DFT results

Sc4S4TeSe (space group Imm2); GGA-PBEsol; hole mass (harmonic mean over directions): 1.439 m_e
PbMgSnSe3 (space group Imm2); mBEEF (remark: doubtful); hole mass (harmonic mean over directions): 0.274 m_e
In3YSb2Se6 (space group Cm); GGA-PBEsol; hole mass (harmonic mean over directions): 0.268 m_e; shear modulus (Hill average): 16.58 GPa; Young's modulus (Hill average): 42.90 GPa; Poisson's ratio (Hill average): 0.294; longitudinal speed of sound in a polycrystal: 3.122 km/s
LiPbCl3 (space group Pm); r²SCAN; hole mass (harmonic mean over directions): 2.671 m_e
BaYAgS3 (space group Cmcm); GGA-PBEsol; hole mass (harmonic mean over directions): 0.521 m_e; shear modulus (Hill average): 29.96 GPa; Young's modulus (Hill average): 76.48 GPa; Poisson's ratio (Hill average): 0.276; longitudinal speed of sound in a polycrystal: 4.353 km/s
Cs3NaTe (space group Pm-3m); mBJ (remark: doubtful); hole mass (harmonic mean over directions): 1.630 m_e
Zn2Al3GaO8 (space group R-3m); r2SCAN+D4 (remark: doubtful); hole mass (harmonic mean over directions): 0.914 m_e
bismuth selenoiodide (space group C2/m); MS-PBEl; hole mass (harmonic mean over directions): 0.774 m_e
Rb2ZrF4Cl2 (space group C2/m); TM (remark: doubtful); hole mass (harmonic mean over directions): 3.460 m_e
MgInAlSe4 (space group I-4); GGA-PBEsol (remark: doubtful); hole mass (harmonic mean over directions): 1.306 m_e
potassium tetrathiophosphate (space group I-43m); r²SCAN; hole mass (harmonic mean over directions): 1.403 m_e
HgInF5 (space group Cmcm); MGGAC (remark: doubtful); hole mass (harmonic mean over directions): 3.138 m_e
N4S5 (space group P21); r2SCAN+D3(BJ)-ATM (remark: doubtful); hole mass (harmonic mean over directions): 2.195 m_e
CdGaSbS (space group R3m); MVS; hole mass (harmonic mean over directions): 0.216 m_e
Ga2AlBAs4 (space group P-42m); GGA-PBEsol; hole mass (harmonic mean over directions): 0.165 m_e; shear modulus (Hill average): 50.87 GPa; Young's modulus (Hill average): 126.5 GPa; elastic constant C11: 134.5 GPa; elastic constant C12: 57.59 GPa
LiCd2GaS4 (space group I-42m); r²SCAN; hole mass (harmonic mean over directions): 0.527 m_e
NaInTe2 (space group P-4m2); r²SCAN (remark: doubtful); hole mass (harmonic mean over directions): 1.038 m_e
Pb3Cd2S5 (space group R-3m); rev-vdW-DF2; hole mass (harmonic mean over directions): 0.595 m_e
SrV2PdO8 (space group P-3); GGA-PBEsol; hole mass (harmonic mean over directions): 3.208 m_e; shear modulus (Hill average): 29.17 GPa; Young's modulus (Hill average): 70.23 GPa; elastic constant C11: 63.83 GPa; elastic constant C12: 7.87 GPa
Zr2TiSe3H3I3 (space group Cm); DFT-LDA; hole mass (harmonic mean over directions): 0.945 m_e
Rb2Sb2STe3 (space group P1); r2SCAN+D3(BJ)-ATM (remark: doubtful); hole mass (harmonic mean over directions): 1.846 m_e
BaSrLaRuO6 (space group R3); r²SCAN (remark: not the ground state); hole mass (harmonic mean over directions): 3.155 m_e; highest zone-centre vibration of the computed cell: 728.8 cm⁻¹; energy of mixing from Ba2LaRuO6 and Sr2LaRuO6 in the R-3 structure: 8.661 meV/atom
Mg2SeI2 (space group P-3m1); r2SCAN+D4; hole mass (harmonic mean over directions): 0.549 m_e
strontium carbonate (space group R3m); BEEF-vdW; hole mass (harmonic mean over directions): 2.092 m_e; shear modulus (Hill average): 27.47 GPa; Young's modulus (Hill average): 69.03 GPa; elastic constant C11: 125.9 GPa; elastic constant C12: 38.61 GPa; vs experiment: SrCO3 (strontianite (aragonite type), Pnma): shear modulus 32 GPa (single crystal, 298 K, from single-crystal stiffnesses, Brillouin spectroscopy)
Al5P4Sb (space group Imm2); rev-vdW-DF2; hole mass (harmonic mean over directions): 0.348 m_e
CaMg3Bi2N6 (space group P1); GGA-PBEsol (remark: doubtful); hole mass (harmonic mean over directions): 2.764 m_e
AlB4N3P2 (space group R3m); TASK; hole mass (harmonic mean over directions): 0.340 m_e
CsRbNa2Zr2O6 (space group Amm2); HSE (remark: doubtful); hole mass (harmonic mean over directions): 1.770 m_e
Al6P2As3Sb (space group P3m1); MS1; hole mass (harmonic mean over directions): 0.302 m_e
Cu2ZnZrSe4 (space group I-4); GGA-PBEsol; hole mass (harmonic mean over directions): 0.616 m_e; shear modulus (Hill average): 13.17 GPa; Young's modulus (Hill average): 37.17 GPa; elastic constant C11: 81.70 GPa; elastic constant C12: 62.90 GPa
Cu2CdSiSe4 (space group I-42m); TASK; hole mass (harmonic mean over directions): 0.459 m_e
Li3Cl2At (space group Imm2); r2SCAN+D3(BJ) (remark: doubtful); hole mass (harmonic mean over directions): 0.854 m_e